Simulation summary

[r2SCAN ΔSCF] a-In–Ga–Zn–O with cation ratio In:Ga:Zn = 1:4:1, Ga atom (with a share of the trapped electrons; neighbours O at 1.84, 1.92 and 2.01 Å; nearest metal In at 2.61 Å; 2.63 Å from the defect) at interstitial H (charge -1; as a hydroxyl; nearest metals Ga at 2.5 Å, Ga at 2.6 Å, In at 2.8 Å, Ga at 2.8 Å and Ga at 3.6 Å) (remark: not checked against measurements; a learned potential made the glass; metals trap two of the electrons, and in HSE06 such forms are almost never as stable as charge +1; without the cell's charged background, about 0.2 eV higher per unit of positive charge): ΔE_B(Ga 2p) with respect to the pristine-film Ga average = -0.67 eV
[PBEsol ΔSCF on r2SCAN geometries] beta-Ga2O3 in C2/m, C on O's site next to interstitial Li, charge +1, on the O site with 3 Ga at 1.84 to 1.94 Å, atom: Ga with 3 O at 1.82 to 1.93 Å, 1 C at 1.93 Å and 1 Li at 2.47 Å, 1.9 Å from the defect (remark: such values missed their lab check, which had only other elements): gallium 2p core-electron binding energy minus its value at the same site in the defect-free lattice = 0.00 eV, Ga 2p core-level binding energy shift relative to the average over Ga sites in the perfect crystal = 0.06 eV